First-principles data

HSE06 hybrid DFT run on oxygen-vacancy–fluorine complex near the interface of an amorphous HfO2 film on amorphous SiO2, 1.2 Å from interface 1 on the amorphous HfO2 side (remark: one site in one model; a nearby site is lower; a lower state of another sort isn't counted; a lower structure may be missing; includes a wider rearrangement of the stack; not checked against measurements) finished: binding energy Eb referenced to an isolated F atom, positive for a bound state, for the Fermi level at the valence band maximum of amorphous HfO2 = 2.85 eV, Eb(F) at EF = midgap of a-HfO2 (vs. free F atom, Eb > 0 means bound) = 5.62 eV
r2SCAN meta-GGA run on germanium (Ge) [Fd-3m, #227], under (111)[-1-12] shear, all other stress components relaxed (remark: on a k-mesh that may miss the band edges; past the first instability in r2SCAN) finished: calculated bandgap under a shear strain of 24.5% = 0.00 eV, calculated bandgap under a shear strain of 26.2% = 0.00 eV, calculated bandgap under a shear strain of 28% = 0.00 eV
scalar-relativistic r2SCAN run on two-atom system of uncharged Se and I in free space, ΔE = E_pair − ΣE_atom, lowest electronic state identified (remark: not checked against measurements) finished: energy relative to the separated atoms at R = 0.7 Å = 891.1 eV, energy relative to the separated atoms at R = 0.8 Å = 542.4 eV, energy relative to the separated atoms at R = 0.9 Å = 335.8 eV, energy relative to the separated atoms at R = 1 Å = 215.3 eV, energy relative to the separated atoms at R = 1.1 Å = 142.4 eV, energy relative to the separated atoms at R = 1.2 Å = 95.85 eV
ωB97M-V/C-PCM//B3LYP-D4 run on breaking of the Si-N bond by H2PO4⁻(aq) in SiN_x modeled as the cluster Si(NHSiH3)2(OH)-NHSiH3, 3 extra explicit H2O, [etchant] = 1 M, second alternative to the lowest path found, associative (remark: this method missed its lab check; ωB97M-V's Si-N barriers are far below those from measured etch rates) finished: Gibbs free energy barrier at 25 °C (largest rise from the reactants or any preceding minimum) = 79.1 kJ/mol
r2SCAN+rVV10//rev-vdW-DF2 run on the reaction Al(C2H5)2(dmap)* → Al(C2H5)2* + dmap* on Al-terminated θ-CuAl2(001), dmap: 1-dimethylamino-2-propoxide (remark: this method puts whole depositions too far uphill) finished: ΔEr (each adsorbed species calculated separately) = 0.04 eV
B3LYP-D4/C-PCM run on the aqueous cleavage of the Si-O bond of SiF3-OAs(OH)2 (a cluster model of arsenic-doped oxide) by HF with H3O⁺, 3 further explicit waters, etchant at 1 mol/L, its parts already together, associative path (remark: this method missed its lab check) finished: rise in G at 25 °C evaluated between the same two points as the ωB97M-V barrier = 20.2 kJ/mol
ωB97M-V//ωB97X-D3(BJ) run on gas-phase fragmentation of the TaO(OH)⁻ anion to Ta(OH)⁻ and atomic oxygen (remark: not checked against measurements) finished: dissociation energy at 0 K = 8.75 eV
r2SCAN+rVV10 + SOC run on Ge adatom on free-standing monolayer 2H-MoS2 (remark: such values missed their lab check) finished: (-/0) thermodynamic transition level above the valence band edge = 2.27 eV, (-/0) thermodynamic transition level below the conduction band edge = -0.54 eV, (0/-1) charge transition level relative to the vacuum level = -3.85 eV